Calculated properties

formula & space group & system & theory & result \\
\hline
InAl$_{5}$N$_{4}$P$_{2}$ & P3m1, #156 & cell parameters taken from GaAl$_{5}$N$_{4}$P$_{2}$ & MS1 & DOS within ~0.4 eV of E$_{F}$ 0.110 states/eV per atom \\
RuWO4 & I41md & - & LDA & DOS within ~0.4 eV of E$_{F}$ 0.215 states/eV per atom \\
HfZr$_{3}$V$_{4}$Ge$_{4}$ & I4mm, #107 & - & HISS & DOS within ~0.4 eV of E$_{F}$ 0.317 states/eV per atom \\
Fe$_{8}$CoNi$_{3}$ & C2/m, #12 & - & r2SCAN & DOS within ~0.4 eV of E$_{F}$ 0.846 states/eV per atom; degree of spin polarisation around E$_{F}$ -68.87 %; maximum zone-centre vibrational frequency of the computational cell 307.0 cm^-1; max. atomic spin moment m$_{s}$ 2.972 Bohr magnetons \\
Co$_{3}$RhO$_{8}$ & R$\bar{3}$m, #166 & - & rVV10 & DOS within ~0.4 eV of E$_{F}$ 0.895 states/eV per atom; degree of spin polarisation around E$_{F}$ -29.96 %; max. atomic spin moment m$_{s}$ 0.466 Bohr magnetons \\
VRh$_{2}$Sn & I4/mmm, #139 & - & LDA & DOS within ~0.4 eV of E$_{F}$ 0.927 states/eV per atom; degree of spin polarisation around E$_{F}$ 52.75 %; max. atomic spin moment m$_{s}$ 1.158 Bohr magnetons \\
Ba$_{4}$Ga$_{4}$AlSi$_{3}$ & I$\bar{4}$2m, #121 & - & PBEsol & DOS within ~0.4 eV of E$_{F}$ 0.496 states/eV per atom; maximum zone-centre vibrational frequency of the computational cell 267.0 cm^-1 \\
Al$_{5}$InAs$_{6}$ & P$\bar{3}$1m, #162 & uniaxial [1$\bar{1}$00] strain of -3% & HSE03 & DOS within ~0.4 eV of E$_{F}$ 0.241 states/eV per atom; strain energy E$_{s}$ 5.190 meV per atom; stress along the uniaxial loading direction (positive for tension) -2.792 GPa \\
Mg$_{3}$Ta$_{2}$NbPt$_{6}$ & Cmmm, #65 & - & r2SCAN+SOC & DOS within ~0.4 eV of E$_{F}$ 0.391 states/eV per atom; excess enthalpy over a mechanical mixture of P4/mmm MgTaPt$_{2}$ and P4/mmm MgNbPt$_{2}$ -1.885 meV per atom \\
SrCa$_{3}$Rh$_{4}$Sn$_{4}$ & I4mm, #107 & - & PBEsol & DOS within ~0.4 eV of E$_{F}$ 0.648 states/eV per atom; Voigt–Reuss–Hill shear modulus 30.08 GPa; polycrystalline Young's modulus (Hill) 77.28 GPa; maximum zone-centre vibrational frequency of the computational cell 208.2 cm^-1; excess enthalpy over a mechanical mixture of P4/nmm SrRhSn and P4/nmm CaRhSn 4.461 meV per atom; Poisson's ratio (Voigt–Reuss–Hill average) 0.284 \\
Ti$_{2}$NbAlC$_{2}$ & P3m1, #156 & - & r2SCAN+rVV10 & DOS within ~0.4 eV of E$_{F}$ 0.315 states/eV per atom \\
W$_{4}$SiC$_{3}$ & Fmm2, #42 & - & AM05 & DOS within ~0.4 eV of E$_{F}$ 0.255 states/eV per atom \\
zirconium monosulfide & Cmcm, #63 & - & optB86b-vdW & DOS within ~0.4 eV of E$_{F}$ 0.399 states/eV per atom \\
BaNi4O8 & R-3m & - & PBEsol+SOC & DOS within ~0.4 eV of E$_{F}$ 0.607 states/eV per atom; max. atomic spin moment m$_{s}$ 1.068 Bohr magnetons; maximum absolute site-resolved orbital moment m$_{orb}$ 0.081 Bohr magnetons \\
Zr$_{4}$Ta$_{4}$HgAu$_{3}$ & I4mm, #107 & - & SOGGA & DOS within ~0.4 eV of E$_{F}$ 0.825 states/eV per atom \\
Hf$_{3}$Ru$_{6}$In$_{2}$Ga & Immm, #71 & - & HSE06 & DOS within ~0.4 eV of E$_{F}$ 0.650 states/eV per atom; excess enthalpy over a mechanical mixture of Fm$\bar{3}$m HfRu$_{2}$In and Fm$\bar{3}$m HfRu$_{2}$Ga 7.205 meV per atom \\
Fe3CoNi & Cmcm & - & r2SCAN & DOS within ~0.4 eV of E$_{F}$ 0.725 states/eV per atom; degree of spin polarisation around E$_{F}$ -64.39 %; Voigt–Reuss–Hill shear modulus 82.35 GPa; polycrystalline Young's modulus (Hill) 216.1 GPa; maximum zone-centre vibrational frequency of the computational cell 316.2 cm^-1; max. atomic spin moment m$_{s}$ 2.931 Bohr magnetons \\
Cu3Au-type PtCu$_{3}$ & - & - & r2SCAN+rVV10 & DOS within ~0.4 eV of E$_{F}$ 0.438 states/eV per atom \\
α-magnesium metal & - & - & r2SCAN+D4 & DOS within ~0.4 eV of E$_{F}$ 0.342 states/eV per atom \\
CdNSe$_{3}$ & R$\bar{3}$, #148 & - & vdW-DF-cx & DOS within ~0.4 eV of E$_{F}$ 0.196 states/eV per atom \\
LuCd & R$\bar{3}$m, #166 & - & PBEsol & DOS within ~0.4 eV of E$_{F}$ 0.773 states/eV per atom \\
ZrTa$_{2}$AlC$_{2}$ & P6$_{3}$mc, #186 & - & PBEsol & DOS within ~0.4 eV of E$_{F}$ 0.292 states/eV per atom; Voigt–Reuss–Hill shear modulus 142.3 GPa; polycrystalline Young's modulus (Hill) 344.6 GPa; elastic stiffness constant C$_{11}$ 393.0 GPa; elastic stiffness constant C$_{12}$ 91.42 GPa; elastic stiffness constant C$_{13}$ 122.8 GPa \\
ZrPdSi & P$\bar{6}$m2, #187 & - & LDA & DOS within ~0.4 eV of E$_{F}$ 0.439 states/eV per atom \\
NiPtSb2 & P-3m1 & - & HISS & DOS within ~0.4 eV of E$_{F}$ 0.317 states/eV per atom \\